DFT results

Q: What does ωB97X-D3(BJ) give for gaseous RuO2(OSi(OH)3)2?
A: The dipole moment is 1.35 D.

Task: estimate the scalar-relativistic r2SCAN result for an isolated pair of neutral Ca and Pb atoms (lowest electronic state found, positive if the Pb end is positive).
Answer: dipole at 0.3 Å internuclear separation 2.99 D, dipole at 0.35 Å internuclear separation 3.22 D, dipole at 0.4 Å internuclear separation 0.02 D, dipole at 0.45 Å internuclear separation -1.93 D, dipole at 0.5 Å internuclear separation -2.40 D and dipole at 0.6 Å internuclear separation -4.42 D

Task: estimate the PBE0-D3(BJ) result for gaseous AlMe3(CO).
Answer: dipole moment 1.69 D, highest occupied molecular orbital (HOMO) energy -7.35 eV, theoretical ΔE_HOMO-LUMO 5.44 eV, zero-point energy (ZPE) 297.9 kJ/mol, absolute entropy at 298 K (standard state) 412 J/(mol K) and calculated harmonic wavenumber of the strongest IR absorption band 2260 1/cm

Task: estimate the PBE0-D3(BJ) result for gaseous TiI2.
Answer: dipole moment 0.00 D, highest occupied molecular orbital (HOMO) energy -6.70 eV, theoretical ΔE_HOMO-LUMO 3.77 eV, zero-point energy (ZPE) 3.2 kJ/mol, absolute entropy at 298 K (standard state) 331 J/(mol K) and calculated harmonic wavenumber of the strongest IR absorption band 340 1/cm

Q: What does ωB97M-V without VV10//ωB97X-D3(BJ) give for gaseous ReI2 (name: rhenium diiodide)?
A: The dipole moment is 0.00 D.

Task: estimate the PBE0-D3(BJ) result for gaseous MnCl(CO)5.
Answer: dipole moment 3.20 D, highest occupied molecular orbital (HOMO) energy -7.52 eV, theoretical ΔE_HOMO-LUMO 5.35 eV, zero-point energy (ZPE) 118.4 kJ/mol, absolute entropy at 298 K (standard state) 464 J/(mol K) and calculated harmonic wavenumber of the strongest IR absorption band 2160 1/cm

Task: estimate the PBE0-D3(BJ) result for gaseous GeMe3(OSiMe3).
Answer: dipole moment 1.36 D, highest occupied molecular orbital (HOMO) energy -7.50 eV, theoretical ΔE_HOMO-LUMO 7.16 eV, zero-point energy (ZPE) 591.6 kJ/mol, absolute entropy at 298 K (standard state) 538 J/(mol K) and calculated harmonic wavenumber of the strongest IR absorption band 999 1/cm

Q: What does ωB97M-V without VV10//ωB97X-D3(BJ) give for gaseous Ta(SiCl3)Cl4 (name: tetrachloro(trichlorosilyl)tantalum)?
A: The dipole moment is 0.53 D.

Task: estimate the scalar-relativistic r2SCAN result for the Y + Re system (two neutral atoms in free space) (lowest electronic state found, positive if the Re end is positive).
Answer: dipole at 1.4 Å internuclear separation -0.76 D, dipole at 1.5 Å internuclear separation -1.28 D, dipole at 1.6 Å internuclear separation -1.84 D, dipole at 1.8 Å internuclear separation -4.71 D, dipole at 2 Å internuclear separation -3.54 D and dipole at 2.2 Å internuclear separation -4.10 D

Q: What does scalar-relativistic r2SCAN give for an isolated pair of neutral Li and Hg atoms (lowest electronic state found, positive if the Hg end is positive)?
A: The dipole at 0.125 Å internuclear separation is 0.15 D, the dipole at 0.15 Å internuclear separation is 0.17 D, the dipole at 0.2 Å internuclear separation is 0.16 D, the dipole at 0.25 Å internuclear separation is 0.10 D, the dipole at 0.3 Å internuclear separation is 0.04 D and the dipole at 0.35 Å internuclear separation is -1.39 D.

Q: What does PBE0-D3(BJ) give for gaseous SiCl3(O2CH)?
A: The dipole moment is 1.60 D, the highest occupied molecular orbital (HOMO) energy is -8.99 eV, the theoretical ΔE_HOMO-LUMO is 8.02 eV, the zero-point energy (ZPE) is 79.1 kJ/mol, the absolute entropy at 298 K (standard state) is 389 J/(mol K) and the calculated harmonic wavenumber of the strongest IR absorption band is 1183 1/cm.

Q: What does scalar-relativistic r2SCAN give for the Ti + Au system (two neutral atoms in free space) (lowest electronic state found, positive if the Au end is positive)?
A: The dipole at 0.3 Å internuclear separation is -0.03 D, the dipole at 0.35 Å internuclear separation is 0.69 D, the dipole at 0.4 Å internuclear separation is -0.81 D, the dipole at 0.45 Å internuclear separation is 2.37 D, the dipole at 0.5 Å internuclear separation is -1.62 D and the dipole at 0.6 Å internuclear separation is -4.04 D.

Task: estimate the PBE0-D3(BJ) result for gaseous SnH3(hmds) (hmds: bis(trimethylsilyl)amido).
Answer: dipole moment 0.14 D, highest occupied molecular orbital (HOMO) energy -6.77 eV, theoretical ΔE_HOMO-LUMO 6.38 eV, zero-point energy (ZPE) 654.3 kJ/mol, absolute entropy at 298 K (standard state) 580 J/(mol K) and calculated harmonic wavenumber of the strongest IR absorption band 983 1/cm

Q: What does PBE0-D3(BJ) give for gaseous Fe(C6H6)(C4H6) (C4H6: butadiene)?
A: The dipole moment is 2.05 D, the highest occupied molecular orbital (HOMO) energy is -5.34 eV, the theoretical ΔE_HOMO-LUMO is 5.10 eV, the zero-point energy (ZPE) is 503.9 kJ/mol, the absolute entropy at 298 K (standard state) is 390 J/(mol K) and the calculated harmonic wavenumber of the strongest IR absorption band is 3122 1/cm.

Q: What does PBE0-D3(BJ) give for gaseous AlH3(NMe3)?
A: The dipole moment is 5.13 D, the highest occupied molecular orbital (HOMO) energy is -7.35 eV, the theoretical ΔE_HOMO-LUMO is 6.91 eV, the zero-point energy (ZPE) is 377.9 kJ/mol, the absolute entropy at 298 K (standard state) is 344 J/(mol K) and the calculated harmonic wavenumber of the strongest IR absorption band is 761 1/cm.

Task: estimate the PBE0-D3(BJ) result for gaseous Ta(nBu)Cl4.
Answer: dipole moment 1.98 D, highest occupied molecular orbital (HOMO) energy -8.26 eV, theoretical ΔE_HOMO-LUMO 5.13 eV, zero-point energy (ZPE) 333.8 kJ/mol, absolute entropy at 298 K (standard state) 501 J/(mol K) and calculated harmonic wavenumber of the strongest IR absorption band 364 1/cm

Task: estimate the ωB97M-V without VV10//ωB97X-D3(BJ) result for gaseous ZnMe(NC4H8) (name: methyl(pyrrolidino)zinc).
Answer: dipole moment 0.29 D

Q: What does ωB97M-V without VV10//ωB97X-D3(BJ) give for gaseous MoF5(SMe) (name: pentafluoro(methanethiolato)molybdenum)?
A: The dipole moment is 4.00 D.

Task: estimate the rev-vdW-DF2 result for gaseous HfSn(OtBu)6 (from the crystal with space group P3, 3 formula units per primitive cell).
Answer: dipole moment 1.83 D, mean Hf-O bond length 2.125 Å, mean Sn-O bond length 2.125 Å and mean bridged Hf-Sn distance 3.214 Å

Task: estimate the ωB97X-D3(BJ) result for gaseous RhH(SiHCl2)Cp.
Answer: dipole moment 2.43 D

Q: What does ωB97M-V without VV10//ωB97X-D3(BJ) give for gaseous TaF5(OH2) (name: aquapentafluorotantalum)?
A: The dipole moment is 4.37 D.

Q: What does ωB97M-V without VV10//ωB97X-D3(BJ) give for gaseous Ru(EtCp)(dmpd) (name: (2,4-dimethylpentadienyl)(ethylcyclopentadienyl)ruthenium (DER))?
A: The dipole moment is 1.03 D.

Task: estimate the scalar-relativistic r2SCAN result for the Si + W system (two neutral atoms in free space) (lowest electronic state found, positive if the W end is positive).
Answer: dipole at 0.25 Å internuclear separation 3.05 D, dipole at 0.3 Å internuclear separation 2.49 D, dipole at 0.35 Å internuclear separation 1.64 D, dipole at 0.4 Å internuclear separation -0.32 D, dipole at 0.45 Å internuclear separation -0.88 D and dipole at 0.5 Å internuclear separation 2.60 D

Q: What does PBE0-D3(BJ) give for gaseous SiMe3(NEtMe)?
A: The dipole moment is 0.25 D, the highest occupied molecular orbital (HOMO) energy is -5.97 eV, the theoretical ΔE_HOMO-LUMO is 5.73 eV, the zero-point energy (ZPE) is 582.0 kJ/mol, the absolute entropy at 298 K (standard state) is 461 J/(mol K) and the calculated harmonic wavenumber of the strongest IR absorption band is 853 1/cm.

Q: What does ωB97M-V without VV10//ωB97X-D3(BJ) give for gaseous TeH(OMe) (name: hydrido(methoxo)tellurium)?
A: The dipole moment is 1.26 D.

Q: What does ωB97X-D3(BJ) give for gaseous Mo(MeCp)(CO)2(NO)?
A: The dipole moment is 3.97 D.

Q: What does PBE0-D3(BJ) give for gaseous MgCp2(SMe2)?
A: The dipole moment is 4.33 D, the highest occupied molecular orbital (HOMO) energy is -5.86 eV, the theoretical ΔE_HOMO-LUMO is 5.39 eV, the zero-point energy (ZPE) is 642.3 kJ/mol, the absolute entropy at 298 K (standard state) is 527 J/(mol K) and the calculated harmonic wavenumber of the strongest IR absorption band is 785 1/cm.

Q: What does ωB97M-V without VV10//ωB97X-D3(BJ) give for gaseous SiH3I (name: iodosilane)?
A: The dipole moment is 1.17 D.

Q: What does ωB97M-V without VV10//ωB97X-D3(BJ) give for gaseous VO2Br (name: bromodioxovanadium)?
A: The dipole moment is 2.17 D.

Task: estimate the scalar-relativistic r2SCAN result for the Br + Pb system (two neutral atoms in free space) (lowest electronic state found, positive if the Pb end is positive).
Answer: dipole at 0.35 Å internuclear separation -3.38 D, dipole at 0.4 Å internuclear separation -2.01 D, dipole at 0.45 Å internuclear separation 1.61 D, dipole at 0.5 Å internuclear separation 2.68 D, dipole at 0.6 Å internuclear separation -0.94 D and dipole at 0.7 Å internuclear separation -2.68 D

Q: What does scalar-relativistic r2SCAN give for the H + Xe system (two neutral atoms in free space) (lowest electronic state found, positive if the Xe end is positive)?
A: The dipole at 0.25 Å internuclear separation is 1.27 D, the dipole at 0.3 Å internuclear separation is 1.45 D, the dipole at 0.35 Å internuclear separation is 1.30 D, the dipole at 0.4 Å internuclear separation is 1.17 D, the dipole at 0.45 Å internuclear separation is 1.29 D and the dipole at 0.5 Å internuclear separation is 1.66 D.

Task: estimate the PBE0-D3(BJ) result for gaseous Cr(iPr-amd)3 (iPr-amd: N,N'-diisopropylacetamidinato).
Answer: dipole moment 0.10 D, highest occupied molecular orbital (HOMO) energy -5.20 eV, theoretical ΔE_HOMO-LUMO 4.96 eV, zero-point energy (ZPE) 1932.8 kJ/mol, absolute entropy at 298 K (standard state) 960 J/(mol K) and calculated harmonic wavenumber of the strongest IR absorption band 1596 1/cm